Simulation summary

Crystal	Case	Method	Remark	Result
clean vicinal Si(001)-2×1 with rebonded SB steps	reaction SiH3Cl(g) → SiH2Cl* + H* (dissociative adsorption) at two neighbouring rebonded atoms at a step's foot (bare Si and bare Si), lateral cell area of 4.73 nm²	r2SCAN+rVV10	this method missed its lab check on barriers; a structure isn't fully relaxed; the steps were kept buckled, though a level form with spins is lower in some methods	reverse barrier 2.13 eV
hydroxylated α-cristobalite SiO<sub>2</sub>(101) (4.9 OH/nm², single silanols)	etch step (*O)3Ti(OH) + HF(g) + H2O(g) → (*O)3TiF + H2O(g) + H2O(g) (HF replacing OH, with H2O as the proton's relay; Ti in place of the reacting Si atom), 1.63 nm² slab model	r2SCAN+rVV10	this method missed its lab check on barriers; a barrierless path may exist; a higher saddle may lie on the way; the saddle covers only a later part of the step; the saddle covers only part of the step	reverse barrier (from the adsorbed products) 0.14 eV
otherwise H-covered Si(001)-2×1	reaction SiH2CH3* + H* → SiH2* + CH4(g) (elimination from an adsorbed fragment; the group's CH3 leaves with the other site's H) at neighbouring atoms of two dimers in one row (Ge-SiH2CH3 and Ge-H), 2.36 nm² cell	ωB97M-V//r2SCAN+rVV10 with a CCSD(T) cluster correction	not checked against measurements; the path's product lies well above the lowest	reverse barrier (from the adsorbed products) 0.63 eV